First-principles data

compound, space group, case, measured, method, calculated smallest direct gap [eV]
orthorhombic zinc metatitanate, "Cmc2₁, #36", "(010) face, thickness t = 6.8 Å", bulk ZnTiO3 (R-3): band gap 3.1 eV, PBEsol, 2.288
monoclinic ordered Sn₀.₅Ge₀.₅S₀.₇₅Se₁.₂₅, "Pm, #6", -, -, HSE06+D3, 1.236